DFT results

DFT (r2SCAN) run on Sr₂Ga₂O₅ in Pbca, at 300 kelvin finished: cubic anharmonic force as a percentage of the harmonic force at classical thermal displacements = 18, four-phonon share of heat-carrying phonon scattering in per cent = 12, percentage of lattice thermal conductivity from wave-like tunnelling = 24
DFT (r2SCAN) run on TaNiGa in F-43m, at 600 K finished: cubic anharmonic force as a percentage of the harmonic force at classical thermal displacements = 17, four-phonon share of heat-carrying phonon scattering in per cent = 7, percentage of lattice thermal conductivity from wave-like tunnelling = 1
r2SCAN+U run on NiTi₂O₅ in Cmcm, at 300 kelvin finished: cubic anharmonic force as a percentage of the harmonic force at classical thermal displacements = 14, four-phonon share of heat-carrying phonon scattering in per cent = 7, percentage of lattice thermal conductivity from wave-like tunnelling = 8
DFT (r2SCAN) run on Sc₃GaO₆ in Cmc2₁, at 300 kelvin finished: cubic anharmonic force as a percentage of the harmonic force at classical thermal displacements = 15, four-phonon share of heat-carrying phonon scattering in per cent = 6, percentage of lattice thermal conductivity from wave-like tunnelling = 15
DFT (r2SCAN) run on LiGaGeO₄ in R3̄, at 600 kelvin finished: cubic anharmonic force as a percentage of the harmonic force at classical thermal displacements = 23, four-phonon share of heat-carrying phonon scattering in per cent = 19, percentage of lattice thermal conductivity from wave-like tunnelling = 21
DFT (r2SCAN) run on ZnInRhO4 in Imma, at 600 K finished: cubic anharmonic force as a percentage of the harmonic force at classical thermal displacements = 23, four-phonon share of heat-carrying phonon scattering in per cent = 10, percentage of lattice thermal conductivity from wave-like tunnelling = 4
DFT (r2SCAN) run on Sr₂V₂O₇ (strontium pyrovanadate) in P1̄, at 600 kelvin finished: cubic anharmonic force as a percentage of the harmonic force at classical thermal displacements = 21, four-phonon share of heat-carrying phonon scattering in per cent = 26, percentage of lattice thermal conductivity from wave-like tunnelling = 46
DFT (r2SCAN) run on CuBO₂ in I4̄2d, at 600 kelvin finished: cubic anharmonic force as a percentage of the harmonic force at classical thermal displacements = 19, four-phonon share of heat-carrying phonon scattering in per cent = 31, percentage of lattice thermal conductivity from wave-like tunnelling = 31
r2SCAN+rVV10 run on Sr3Ca5Te8 in R-3m, at 300 K finished: cubic anharmonic force as a percentage of the harmonic force at classical thermal displacements = 20, four-phonon share of heat-carrying phonon scattering in per cent = 9
DFT (r2SCAN) run on tetragonal thulium pyrogermanate, at 300 kelvin finished: cubic anharmonic force as a percentage of the harmonic force at classical thermal displacements = 14, four-phonon share of heat-carrying phonon scattering in per cent = 8, percentage of lattice thermal conductivity from wave-like tunnelling = 10
r2SCAN+rVV10 run on AgCd2GaTe4 in I-42m, at 300 K finished: cubic anharmonic force as a percentage of the harmonic force at classical thermal displacements = 23, four-phonon share of heat-carrying phonon scattering in per cent = 26, percentage of lattice thermal conductivity from wave-like tunnelling = 4
DFT (r2SCAN) run on CaZnGe₂N₄ in I4̄, at 600 kelvin finished: cubic anharmonic force as a percentage of the harmonic force at classical thermal displacements = 20, four-phonon share of heat-carrying phonon scattering in per cent = 14, percentage of lattice thermal conductivity from wave-like tunnelling = 7
r2SCAN+rVV10 run on Y₂Te₃ (yttrium(III) telluride) in Fddd, at 300 kelvin finished: cubic anharmonic force as a percentage of the harmonic force at classical thermal displacements = 19, four-phonon share of heat-carrying phonon scattering in per cent = 5, percentage of lattice thermal conductivity from wave-like tunnelling = 6
r2SCAN+U run on BaMoSbO₆ in P312, at 300 kelvin finished: cubic anharmonic force as a percentage of the harmonic force at classical thermal displacements = 15, four-phonon share of heat-carrying phonon scattering in per cent = 7, percentage of lattice thermal conductivity from wave-like tunnelling = 8
DFT (r2SCAN) run on La₂TiS₅ in Pnma, at 300 kelvin finished: cubic anharmonic force as a percentage of the harmonic force at classical thermal displacements = 15, four-phonon share of heat-carrying phonon scattering in per cent = 4, percentage of lattice thermal conductivity from wave-like tunnelling = 13
DFT (r2SCAN) run on Cs₂SnGe₃O₉ in P6₃/m, at 300 kelvin finished: cubic anharmonic force as a percentage of the harmonic force at classical thermal displacements = 16, four-phonon share of heat-carrying phonon scattering in per cent = 21, percentage of lattice thermal conductivity from wave-like tunnelling = 23